Calculated properties

binary-encounter-Bethe (BEB) theory on Hartree-Fock orbitals with an ωB97M-V threshold predicts that gaseous Bi(OtBu) (name: (tert-butoxo)bismuth) (remark: this method missed its lab check) has a peak electron-impact TICS of 16.7 Å².
HSE gives the Si_i defect in Al8SbAs7 [F-43m, cubic] (atomically ordered alloy, each species in equilibrium with its pure elemental phase) (remark: a lower state may be missing; not checked against measurements) a defect formation energy at mid-gap of 3.49 eV, a defect charge state q (EF at midgap) of 2 e, a defect formation energy at the valence band maximum (q = +2) of 1.82 eV and a defect formation energy at the valence band maximum (q = 0) of 4.04 eV.